* aluminum nitride, substitutional palladium on the aluminum site, charge -1, spin 1, about Cs symmetry, nucleus: Al with 4 N at 1.89 to 1.91 Å, 4.94 Å from the atom with the most spin: r²SCAN on HSE06 geometries quadrupole coupling constant C_Q(²⁷Al) 1.40 MHz, N↑ − N↓ in the atom's Voronoi cell 0.005 electrons